Calculated properties

Bi2O6PbTi [R32, #155] (under 6 GPa pressure) was studied in DFT (LDA), where its harmonic average of the effective mass of holes over crystal directions equals 0.680 m_e.
ordered Sn0.125Ge0.125Si0.75 [R3m, #160] was studied in DFT (LDA), where its lowest q = 0 optical phonon frequency ν_opt (minus sign if imaginary) equals 81.15 cm⁻¹.
SnTi3 [Pm-3m, #221] was studied in DFT-PBE, where its volume per atom equals 18.0 A^3/atom.
Within DFT-PBEsol, GeN8Si3Sn2 [Pm, #6] is found to have a shortest center-to-vertex distance in the Ge coordination polyhedron of 1.831 Å and a distance from Ge to its farthest first-shell neighbor of 1.840 Å.
1T-HfS2 [P-3m1] (-2% biaxial strain in the (0001) plane) was studied in DFT (LDA), where its elastic strain energy equals 10.22 meV atom⁻¹ and its mean in-plane stress (negative in compression) equals -3.857 GPa.
Fe9PdPt2 [P4/mmm, #123] was studied in DFT-r2SCAN (remark: doubtful: it includes the strain energy of another functional's geometry), where its E_f equals -0.10 eV per atom.
Within revPBE, chalcopyrite ZnSnAs2 [I-42d] (at 6 GPa) is found to have a lowest q = 0 optical phonon frequency ν_opt (minus sign if imaginary) of 38.05 cm⁻¹.
When MoC (phase not stated) is measured, the formation enthalpy is -2 kcal/mol (298 K). Within DFT-r2SCAN, TiP-type molybdenum monocarbide is found to have an E_f of -0.10 eV per atom.
Ge2NiPd [P2_1/m, #11] (uniaxial ε_[010] = -2.25%, ε⊥ = 0) was studied in DFT-PBEsol (remark: doubtful), where its elastic strain energy equals 4.854 meV atom⁻¹.
fluorite-type In2Pt was studied in DFT-PBEsol, where its elastic modulus C44 equals 32.69 GPa, its isotropic Poisson ratio (VRH) equals 0.370, its polycrystalline longitudinal sound velocity equals 3.707 km/s, its shear sound speed (polycrystalline) equals 1.681 km/s and its θD from elastic constants equals 202.8 K.
Within GLLB-SC, Cd5S4Se [Imm2] (+2.4% uniaxial strain along [001]) is found to have a computed direct band gap of 1.941 eV.
HINaRb [P4mm, #99] was studied in HSE06@PBE, where its computed band gap Eg equals 4.26 eV.